DFT results

Q: What does r2SCAN+U give for NaTiO2 [C2/m, No. 12]?
A: The energy above hull is 0.0 meV/atom and the density is 3.87 g/cm³.

Task: estimate the DFT (r2SCAN) result for Cs4TlNp3O12 [Im-3m, No. 229].
Answer: net magnetic moment 0.00 μB per atom

Task: estimate the r2SCAN+U result for CaMg2VF8 [Cmmm, No. 65].
Answer: energy above hull 43 meV/atom and density 3.24 g/cm³

Task: estimate the r2SCAN+U result for Li2CdCoF6 [R3, No. 146].
Answer: calculated least direct gap 3.58 eV

Q: What does r2SCAN+U+rVV10 give for RbSrTiCl6 [Cc]?
A: The energy above hull is 43 meV/atom and the density is 3.04 g/cm³.

Task: estimate the r2SCAN+rVV10 result for CsNi2Se3 [P-3m1, No. 164].
Answer: hole mass (in the ab plane) 2.5 m_e and hole mass (along c) 4.0 m_e

Task: estimate the DFT (r2SCAN) result for Mg4Ir7Sb6 [Im-3m, No. 229].
Answer: bulk modulus 153 GPa

Task: estimate the r2SCAN+rVV10 result for SrTe2 [C2/c].
Answer: volume 36.1 Å³ per atom